compound & case & functional & remark & shortest Ti-Ti bond length at the adsorbate/surface interface [Å] & shortest C–Ti bond length between adsorbate and surface [Å] & shortest H–Ti bond length between adsorbate and surface [Å] & shortest N–Ti bond length between adsorbate and surface [Å] & shortest Cl–Ti bond length between adsorbate and surface [Å] & maximum Ti-N bond length within the adsorbate [Å] \\
\hline
Ti(N(CH3)2)2Cl2 adsorbed on Al-terminated Al3Ti(110) precovered with 17.9 Ti per nm² & supercell area of 1.4 nm² & rev-vdW-DF2 & the surface itself rearranges; the program warned about an electronic state; the layer rearranges into a lower form than its reference; it may split as it lands & 2.81 & 2.39 & 2.09 & 2.13 & 2.41 & 2.35 \\